| Crystal | Space group | Method | Shear modulus μ [GPa] | Elastic modulus [GPa] |
|---|---|---|---|---|
| Hf<sub>5</sub>TiC<sub>6</sub> | C2/m, No. 12 | DFT-r2SCAN | 191 | 455 |
| YReFe<sub>11</sub> | Imm2, No. 44 | DFT-r2SCAN | 81 | 206 |